Simulation summary

Q: What does PBEsol give for a V_Se× center (3-fold site) in Chevrel-phase EuMo6Se8 (30-atom simulation cell, with respect to the elemental phases)?
A: The formation energy is 2.8 eV.

Q: What does HSE06 give for Ti substituting for Nb in Nb2PdSi2 (P4/mbm) (1 in 12)?
A: The substitution energy is -0.4 eV.

Task: estimate the HSE06 result for the (010) surface of Cd4S3Te (Cm) (8.5 Å film).
Answer: ionization energy 6.4 eV

Task: estimate the HSE06 result for Cu2ZrF8(101) surface (I422, no. 97) (d_slab = 9.4 Å).
Answer: mean distance to the nearest neighbour 1.882 Å, distance between the film's outermost nuclei 8.448 Å and shortest distance between two atoms 1.825 Å

Q: What does r2SCAN give for CaTaIr(100) surface (P4/nmm, no. 129) (d_slab = 4.5 Å)?
A: The mean distance to the nearest neighbour is 2.574 Å, the distance between the film's outermost nuclei is 3.073 Å and the shortest distance between two atoms is 2.406 Å.

Task: estimate the r2SCAN result for a Ru_Bi center (site 2 of 2) in SrBi2O4 (C2/m, no. 12) (1/8 substitution).
Answer: net spin moment of the cell 1 μB and largest spin moment on one atom 0.585 μB

Task: estimate the r2SCAN result for a La_i× center in La2Rh2Au (P4/mbm, no. 127) (calculated in a cell of 30 atoms).
Answer: density of states within about 0.4 eV of the Fermi level 0.571 states/eV per atom

Q: What does OFR2 give for Bi substituting for Sb (10-fold site) in Ni5Sb2 (P-1) (1 in 8) (remark: doubtful: it includes the strain energy of another functional's geometry)?
A: The substitution energy is 1.1 eV.